First-principles data

| Crystal | System | Method | Remark | Quadrupole coupling C_Q of ¹⁷O [MHz] | Field-gradient asymmetry η |
|---|---|---|---|---|---|
| InGaZnO4 in the amorphous state | O atom (neighbours Ga at 1.80 Å (which has 4 O), Ga at 1.92 Å (5 O), In at 2.05 Å (6 O); 3.41 Å from the defect) at an O vacancy (charge +2; the missing O was bonded to 2 Ga and 1 Zn; nearest metals Ga at 2.3 Å, Zn at 2.6 Å, Ga at 3.0 Å, Ga at 3.4 Å and Zn at 3.4 Å) | HSE06 on r2SCAN geometries | such values missed their lab check; a learned potential made the glass | 4.76 | 0.25 |